We ran PBEsol on the (311) surface of V (Im-3m) (5.0 Å film) (remark: doubtful: it includes the strain energy of another functional's geometry) and found that its E_surf is 3.2 J/m². In the lab, V (bcc, Im-3m) shows a mean surface energy of 2.5 J/m².

We ran PBE+D3(BJ) on a free-standing 2D crystal of BiSbTe3 (C2/m) (2 layers) and found that its ionization potential (IP) is 4.8 eV.